r²SCAN+rVV10 gives Tl2HgHfCl6 (R3) a quadrupole coupling size (Hf) of 95.2 MHz and a highest NQR line (Hf) of 20.4 MHz.
DFT-r2SCAN gives Nd2MgIrO6 (P21/c) a quadrupole coupling size (Ir) of 575 MHz and a highest NQR line (Ir) of 289 MHz.
DFT-r2SCAN gives Mn3Ir (P63/mmc) a quadrupole coupling size (Ir) of 143 MHz and a highest NQR line (Ir) of 78.8 MHz.
r²SCAN+U predicts that NiIrSbO6 (P42nm) has a quadrupole coupling size (Ir) of 495 MHz and a highest NQR line (Ir) of 248 MHz.
DFT-r2SCAN predicts that MgAu2Bi (P4/mmm) has a quadrupole coupling size (Au) of 179 MHz and a highest NQR line (Au) of 89.7 MHz.
DFT-r2SCAN predicts that Nb14RuIr (Cmmm) has a quadrupole coupling size (Ir) of 394 MHz and a highest NQR line (Ir) of 202 MHz.
r²SCAN+rVV10 gives BaAu4Bi2 (I4/mmm) a quadrupole coupling size (Au) of 114 MHz and a highest NQR line (Au) of 57.1 MHz.
DFT-r2SCAN gives Ir2NbGa (P4/mmm) a quadrupole coupling size (Nb) of 2.12 MHz and a highest NQR line (Nb) of 0.353 MHz.